formula & system & method & C$_{Q}$(¹¹⁵In) [MHz] & Voronoi atomic spin population ρ [electrons] \\
\hline
cubic In$_{2}$O$_{3}$ & $\mathrm{Ga_{In}}$–$\mathrm{F_{i}}$ complex, charge 0, spin 1/2, on the In site with 6 O at a mean 2.18 Å, about C1 symmetry, nucleus: In with 1 F at 2.14 Å and 6 O at 2.15 to 2.27 Å, 2.24 Å from the atom with the most spin & r²SCAN on HSE06 geometries & -97.5 & -0.004 \\